DFT results

Formula & Space group & Case & experiment & Method & Remark & Result \\
\hline
P2S2Te & I4/mmm & - & - & r2SCAN-L & - & electronic DOS in a window of about ±0.2 eV centered on the Fermi energy 0.450 states/eV per atom \\
Ir3Rh3Al2 & Pmmm & - & - & MACE-MPA-0 (machine-learned potential) & - & ΔH_f -0.40 eV atom⁻¹ \\
Pb2YNbO6 & C2/m & biaxially strained by +0.8% in the (001) plane & - & DFT (r2SCAN) & - & strain energy 1.116 meV per atom; average in-plane normal stress (+ tensile, − compressive) 1.629 GPa \\
Pb2MnO3 & P-3m1 & - & - & DFT (r2SCAN) & - & mass density 9.711 g/cm^3; mean nearest-neighbour (NN) spacing 2.309 angstrom; cell length a 3.225 angstrom; lattice parameter c 9.820 angstrom; average distance from the Pb site to its 6 nearest neighbors 2.725 angstrom \\
K2SrBe2F8 & R-3m & - & - & r2SCAN0 & - & theoretical minimum direct band gap 10.86 eV \\
TiCoNi2 & P4/mmm & biaxially strained by +1% in the (001) plane & - & SevenNet-l3i5 (machine-learned potential) & - & strain energy 1.823 meV per atom; average in-plane normal stress (+ tensile, − compressive) 2.445 GPa \\
Sr4Hg5La & P4/mmm & - & - & DFT-PBEsol & - & ΔH_f -0.58 eV atom⁻¹ \\
C5H9I4Hg2NO2 & P1 & - & - & r2SCAN+rVV10 & - & electron effective mass 1.01 m_e \\
BaCuSeO6 & P312 & - & - & GAM & - & ΔH_f -0.80 eV atom⁻¹ \\
PtCu3 & P4/nmm & biaxially strained by +1.2% in the (001) plane & - & DFT (r2SCAN) & doubtful & strain energy 0.871 meV per atom \\
Pd3AuZn & C2/c & - & - & DFT (LDA) & - & electronic DOS in a window of about ±0.2 eV centered on the Fermi energy 0.439 states/eV per atom \\
MoSe2 & C2/m & +2.25% biaxial strain in the (100) plane & unstrained MoSe2 (P63/mmc): density 6.9 g/cm³ & r2SCAN+rVV10 & - & cell length a 13.52 angstrom; lattice parameter b 3.369 angstrom; lattice parameter c 6.066 angstrom; mass density 6.631 g/cm^3; mean nearest-neighbour (NN) spacing 2.545 angstrom; d_min(Mo–first shell) 2.509 angstrom \\
AsNO & I212121 & on the lattice of PNO & - & SevenNet-l3i5 (machine-learned potential) & - & Voigt–Reuss–Hill shear modulus 18.92 GPa; Young's modulus (Voigt–Reuss–Hill average) 52.36 GPa; Poisson's ratio (Hill) 0.384; polycrystalline longitudinal sound velocity 4.726 km s⁻¹; polycrystalline shear wave velocity 2.052 km s⁻¹; elastic Debye temperature θ_D 294.0 K \\
VSn3S2Se6 & P3m1 & - & - & N12 & - & electronic DOS in a window of about ±0.4 eV centered on the Fermi energy 0.341 states/eV per atom; spin polarization near E_F 64.99 %; largest atomic spin magnetic moment 1.337 μ_B \\
Ru2Ni3Al3Si2 & Amm2 & - & - & DFT (r2SCAN) & - & volume 12.0 Å³ per atom \\
SnCN2 & P63/mmc & - & - & LAK & - & electronic DOS in a window of about ±0.2 eV centered on the Fermi energy 0.046 states/eV per atom \\